Computed values

| compound | case | functional | remark | result |
|---|---|---|---|---|
| amorphous Si3N4 surface terminated with 4.3 NH2 and 4.3 NH per nm² | etch step (*N)2SiF2 + HF(g) → (*N)SiF3 + *NH (HF breaking the Si-N back bond; once the site has reacted with 1 HF), at the Si that starts bonded to F at 1.59, F at 1.60, N at 1.72 and N at 1.73 Å, whose 1.72 Å bond breaks, 1.16 nm² cell | HSE06-D3(BJ)//r²SCAN+rVV10 | one patch of a glass that a learned potential made; one site of one small amorphous model; the surface is metastable, as it has a lower form | calculated gap of the thin slab with its surface states (before the step) 4.62 eV; highest occupied level of the slab (before the step, relative to vacuum) -5.64 eV; lowest unoccupied level of the slab (before the step, relative to vacuum) -1.02 eV; calculated gap of the thin slab with its surface states (at the transition state) 4.80 eV |
| α-cristobalite SiO2(101) with 4.9 single silanols per nm² | reaction O-WF5* + MeOH → O-WF4(OMe)* + HF (co-reactant's ligand exchange; following O-H* + WF6 → O-WF5* + HF; the grafted W is bonded to one O of the surface), 1.63 nm² cell | HSE06-D3(BJ)//r²SCAN+rVV10 | - | calculated gap of the thin slab with its surface states (before the step) 4.51 eV; highest occupied level of the slab (before the step, relative to vacuum) -9.41 eV; lowest unoccupied level of the slab (before the step, relative to vacuum) -4.90 eV; calculated gap of the thin slab with its surface states (at the transition state) 4.82 eV; calculated gap of the thin slab with its surface states (after the step, with any gaseous product gone) 5.02 eV; highest occupied level of the slab (after the step, with any gaseous product gone, relative to vacuum) -9.02 eV |
| Si(100)-(2×1), with one H on each dimer atom | etch step (*Si)2(*SiH)Si• + CF3I(g) → (*Si)2(*SiH)SiI + CF3(g) (the dangling bond taking I from CF3I), 1.18 nm² cell | HSE06-D3(BJ)//r²SCAN+rVV10 | its k-points omit Γ, so the gap may be too wide | calculated gap of the thin slab with its surface states (before the step) 1.47 eV; highest occupied level of the slab (before the step, relative to vacuum) -5.29 eV; lowest unoccupied level of the slab (before the step, relative to vacuum) -3.82 eV; calculated gap of the thin slab with its surface states (after the step, with any gaseous product gone) 2.11 eV; highest occupied level of the slab (after the step, with any gaseous product gone, relative to vacuum) -5.70 eV; lowest unoccupied level of the slab (after the step, with any gaseous product gone, relative to vacuum) -3.59 eV |
| germanium (100) surface in the 2×1 reconstruction with one chlorine atom at each end of every dimer | etch step (*Ge)GeCl3 + HF(g) → *GeH + GeCl3F(g) (HF breaking the last Ge-Ge back bond; once the site has reacted with 2 Cl2), 1.28 nm² cell | r²SCAN+rVV10 | includes the strain of a crowded layer; its k-points omit Γ, so the gap may be too wide | calculated gap of the thin slab with its surface states (before the step) 1.31 eV |